Formula	Symmetry	Case	experiment	Functional	Remark	Result
SnMgS3	R-3, rhombohedral	-	-	r²SCAN+D3(BJ)	-	effective mass of electrons 0.67 m₀
AlNiNbTa	F-43m, cubic	-	-	HSE06	doubtful: it includes the strain energy of another functional's geometry	enthalpy of formation 0.08 eV atom⁻¹
NbZr2Sb	P4/mmm, tetragonal	-	-	MS-B86bl	-	computed band gap Eg 0.00 eV
CoRu4Mo3	Cmm2, orthorhombic	-	-	r2SCAN	-	density of states within about 0.2 eV of the Fermi energy 0.884 states/eV per atom; Voigt–Reuss–Hill shear modulus 119.5 GPa; Young's modulus E in the Hill approximation 315.1 GPa; Hill-averaged Poisson ratio 0.318; longitudinal wave velocity of the polycrystalline aggregate 6.334 km s⁻¹; transverse wave speed cT in a polycrystalline solid 3.272 km s⁻¹
CsRb2RhO4	I-4m2	-1% uniaxial strain along [001]	-	PBEsol	-	volume 20.0 Å³ per atom
FeO	I4/mmm, tetragonal	on the lattice of FeN	-	LDA+U	-	magnetic moment per atom 0.00 μB/atom
TaGaPb4O8	Cmmm, orthorhombic	at 4 GPa	-	PBEsol	-	hole conductivity effective mass (directional harmonic mean) 0.420 m₀
Fe5Te8	C2/m, monoclinic	on the lattice of V5Te8	-	N12	-	density of states within about 0.4 eV of the Fermi energy 0.956 states/eV per atom; spin polarisation near the Fermi level -30.56 %; largest single-site spin moment (m_max) 1.796 μB
WZr2C2	P4/mbm, tetragonal	-	-	PET-MAD-S 1.6 (machine-learned potential)	without LO-TO splitting	maximum zone-center phonon frequency (no LO-TO splitting) 558 cm⁻¹
CuNiY	Pmma, orthorhombic	+2% biaxial strain in the (100) plane, other dimensions held	-	LDA	-	density of states within about 0.2 eV of the Fermi energy 0.626 states/eV per atom; energy relative to the unstrained structure 8.776 meV/atom; average in-plane stress (tensile positive) 4.063 GPa
InAlCs2C4O12	P-1, triclinic	-	-	evGW0@r²SCAN	-	computed lowest direct band-gap energy E_dir 7.308 eV
Co3N	P6322	-1.6% biaxial strain in the (10-10) plane	-	PBEsol	-	density of states within about 0.2 eV of the Fermi energy 1.200 states/eV per atom; spin polarisation near the Fermi level -40.26 %; largest single-site spin moment (m_max) 0.824 μB; energy relative to the unstrained structure 5.689 meV/atom; average in-plane stress (tensile positive) -6.202 GPa
Al2Pu	P6/mmm, hexagonal	-	Al2Pu (Fd-3m): formation enthalpy = -140 kJ/mol	rMS-RPBEl	not the ground state	enthalpy of formation -0.40 eV atom⁻¹
MgNdPO	R-3m, rhombohedral	+1.6% biaxial strain in the (11-20) plane, other dimensions held	-	HSE06	-	largest single-site spin moment (m_max) 2.825 μB
Sn4Ni	P3121, trigonal	-	-	SevenNet-l3i5 (machine-learned potential)	-	enthalpy of formation -0.08 eV atom⁻¹
K5AgO2Po	P4/mmm	-	-	PET-MAD-S 1.6 (machine-learned potential)	-	volume 30.2 Å³ per atom